First-principles data

| Formula | Symmetry | Theory | Result | experiment |
|---|---|---|---|---|
| Ag6NbCl12 | R-3 | r2SCAN+rVV10 | E_form -0.93 eV atom⁻¹ | - |
| rubidium potassium gold phosphide Rb2K3AuP2 | P6_3/mmc, No. 194 | HSE06 | calculated direct band gap 1.13 eV; calculated E_g (with SOC) 1.01 eV; calculated min. direct gap (incl. SOC) 1.07 eV | - |
| CaRhPd intermetallic | Imma, No. 74 | r²SCAN | Rh magnetic moment 0.22 μ_B | - |
| Ti2O3F | Pmn2_1, No. 31 | r2SCAN+U | N(E_F) 0.24 per eV per atom | - |
| KNbOBr4 | C2, No. 5 | r2SCAN + SOC | valence-band spin splitting Δ_v 41 meV; CB spin splitting 14 meV; SOC-induced spin-splitting parameter α (conduction band) 0.06 eV Å | - |
| barium holmium copper oxide Ba2HoCu3O6 | P4/mmm, No. 123 | r2SCAN+U | maximum atomic-sphere spin moment excluding 4f moments 0.59 μ_B | - |
| HgGa2Te2S2 | C2 | r2SCAN+rVV10 | nearest-neighbour bond length d(Ga–S) 2.30 angstrom; nearest-neighbour bond length d(Ga–Te) 2.60 angstrom; nearest-neighbour bond length d(Hg–S) 2.66 angstrom | - |
| Mg2Al5 intermetallic | C2/c, No. 15 | r²SCAN | R at λ = 450 nm 91 %; R at λ = 550 nm 91 %; R at λ = 633 nm 90 %; R at λ = 650 nm 90 % | - |
| VO2(M2) | C2/m, No. 12 | r2SCAN+U | Pugh's ductility index (B/G) 2.16; longitudinal sound velocity 8.70 km s⁻¹; transverse wave speed c_T 4.66 km s⁻¹; v_m 5.20 km s⁻¹; Debye temp. 722 K; κ_min 2.2 W/m-K | VO2 (phase not stated): Debye temperature 700 K (powder, calorimetric, insulating phase, evaluated at 150 K) |
| Co7Ga3 intermetallic | C2/m, No. 12 | r²SCAN | resistivity–mean free path product along the worst axis 14.8 ×10⁻¹⁶ Ω m²; charge-current spin polarization P_j 86 % | - |
| Mg3HfCu8 intermetallic | P3m1, No. 156 | r²SCAN | abs. cross section per particle volume (small sphere in water, 400–700 nm) 18 μm²/μm³; abs. cross section per particle volume (small sphere in water, 700–1350 nm) 3.3 μm²/μm³ | - |
| palladium oxide PdO2 | R-3m, No. 166 | r2SCAN+rVV10 shifted to the HSE06 gap | long-wavelength refractive index 2.89; high-frequency dielectric constant 8.35; n(589 nm) 3.16; static electronic birefringence 0.673; birefringence at 589 nm 0.771; Abbe's number 8.6 | - |